amorphous Al63Mg21Zr16 oxide by r²SCAN (remark: a learned potential made the glass) → static k value 12.3
Si0.61Al0.39O1.38N0.28 glass by r2SCAN+rVV10 (remark: a learned potential made the glass) → gravimetric density 2.633 g/cc, elastic modulus 113 GPa, average cation CN 4.13, avg. bond length 1.715 Å, formation energy E_f -2.64 eV per atom
S84Ga10Ge6 glass by r2SCAN+D3 (remark: a learned potential made the glass) → energy of formation -0.139 eV per atom
La0.5Si0.5O0.77N0.65 glass by r²SCAN (remark: a learned potential made the glass) → static k value 17.6